DFT results

Th$_{2}$Tl$_{2}$Au$_{2}$SeS$_{5}$ (Amm2) by PBE0 (remark: doubtful: it includes the strain energy of another functional's geometry) => enthalpy of mixing ΔH$_{mix}$ from the Cmcm end members ThTlAuSe$_{3}$ and ThTlAuS$_{3}$ 2.933 meV atom⁻¹